Calculated properties

With r²SCAN molecular dynamics, we obtain for one impact of a neutral 48 eV Ar atom on (0001) graphite surface (incident along the normal, on a line that passes 0.08 Å from C at the top and 1.36 Å from C at the top, slab at 0 K, at the moment of the greatest force on the projectile) (remark: one trajectory, not a mean) a force on the projectile of 50.9 eV/Å, a distance from the projectile to the nearest C atom of 1.27 Å, a depth of the projectile (below the host's highest atom, negative above it) of -0.98 Å and a kinetic energy of the projectile of 18.36 eV.